Calculations on one Au atom on free-standing graphene with a divacancy whose 4 rim atoms are replaced by O (where it lands) with r²SCAN+rVV10 (remark: the spin state depends on the k-mesh) yield a site-projected moment of Au (Hirshfeld scheme) of 0.00 Bohr magnetons and a total magnetisation of 0 Bohr magnetons.